Calculated properties

At the r2SCAN level, FeLa2Mg4Rh [#38] shows an avg. Bader vol. (La) of 27.2 Å^3, an avg. Bader vol. (Mg) of 12.4 Å^3, an avg. Bader vol. (Fe) of 40.9 Å^3 and an avg. Bader vol. (Rh) of 42.5 Å^3.